## monoclinic MgSiO3(001) surface (C2/m, monoclinic), 22.1 Å film
PBEsol results
CBM depth below vacuum: 3.28 eV

## GeBi2Te4, neutral Te vacancy (VTe) (next to 3 Bi) in a sheet, 28-atom cell
PBEsol results
thickness between the outermost atoms: 11.05 Å
mean outward relaxation of the nearest neighbours around the defect: -0.100 Å
maximum atomic displacement in the host lattice: 0.159 Å